DFT results

With r2SCAN molecular dynamics, we obtain for a primary B recoil in boron nitride [F-43m] (bonded to 4 N, 184-atom cell at 0 K, kicked about 3° off [110], 38° from pointing at a bonded neighbour, on a line that passes 0.1 Å from the B atom 2.5 Å ahead, one trajectory after a recoil of 27.1 eV) an E_kin of the PKA at 23.72 fs of 1.08 eV, an E_kin of the PKA at 35.09 fs of 0.32 eV, an E_kin of the PKA at 52.34 fs of 0.03 eV, an E_kin of the PKA at 77.36 fs of 0.05 eV and an E_kin of the PKA at 114.63 fs of 0.10 eV.